According to r2SCAN with HSE06 band edges, a Cl_O center in ordered Sr0.5Ca0.5O in I4_1/amd, no. 141 (under the most favorable growth conditions for the defect) (remark: further charges may be stable) has a defect formation energy at mid-gap of 0.25 eV. According to r2SCAN with HSE06 band edges, a H_i center in wurtz-stannite Ag2CdSiS4 (under the most favorable growth conditions for the defect) has a defect formation energy at mid-gap of 1.48 eV. According to r2SCAN+rVV10 with HSE06 band edges, Cd vacancy in Cd3BeTe4 in P-43m (in the growth that favours it most) (remark: further charges may be stable) has a defect formation energy at mid-gap of 0.70 eV. According to r2SCAN+rVV10 with HSE06 band edges, a Cl_O center in C2H10N2O6P2Zn2 in P2_1/c, no. 14 (Wyckoff position 4e at (0.43, 0.73, 0.2), chemical potentials fixed by the host's decomposition products) has a defect formation energy at mid-gap of 2.61 eV. According to r2SCAN+rVV10 with HSE06 band edges, Ta on W's site in WS2 in P-6m2 (site 1a at 0 0 0, in the growth that favours it most) (remark: further charges may be stable) has a defect formation energy at mid-gap of -0.51 eV. According to r2SCAN with HSE06 band edges, S on N's site in MgB9N in R-3m (in the growth that favours it most) has a defect formation energy at mid-gap of 0.93 eV. According to r2SCAN with HSE06 band edges, La vacancy in La2MgGeO6 in R-3 (in the growth that favours it most) has a defect formation energy at mid-gap of -0.24 eV. According to r2SCAN+rVV10 with HSE06 band edges, an O_S center in Cs2Ba3Cu2Sb2S10 in C2/m, no. 12 (Wyckoff site 8j, x = 0.17, y = 0.26, z = 0.23, optimal growth conditions for forming the defect) (remark: further charges may be stable) has a defect formation energy at mid-gap of 0.86 eV.